First-principles data

With rev-vdW-DF2 on r2SCAN+rVV10 geometries, we obtain for one H2O molecule on free-standing graphene with a trivacancy (remark: r2SCAN+rVV10 missed its lab check on the few such cases measured; bonds of the sheet break open; one such state, which may not be the lowest) a dissociative chemisorption energy with respect to the gas-phase reference of -3.47 eV.